BaTi2PdAs4 (P-1) was studied in r2SCAN, where its atomic volume equals 20.7 Å3/atom. GeSb6I2 (P-3m1) was studied in r2SCAN+rVV10, where its magnetic moment per atom equals 0.00 Bohr magnetons per atom. VInO3 (P63mc) was studied in r2SCAN+U, where its formation energy per atom equals -2.14 eV/atom. Within r2SCAN, W3Zn2O8 (R3m) (spin polarisation off) is found to have a calculated E_g (direct) of 1.48 eV. Mo3N4 (Pnnm) was studied in r2SCAN, where its formation energy per atom equals -0.55 eV/atom. Bi2Ta2O (P-421m) was studied in r2SCAN+rVV10, where its density equals 11.51 g/cm3, its E_compound − E_competing phases equals 113 meV atom⁻¹ and its E_coh per atom equals 5.71 eV/atom. Within r2SCAN+rVV10, GaNiS2 (I212121) is found to have a maximum magnetic moment on an individual atom of 0.87 Bohr magnetons, a magnetization of 0.16 T, a magnitude of the spin polarisation P at the Fermi energy of 100 % and an energy change from FM to the most stable non-FM ordering of 4 meV per magnetic atom. Within PBEsol, Pd8NiSr3 (R3m) is found to have a bulk elastic modulus of 109 GPa.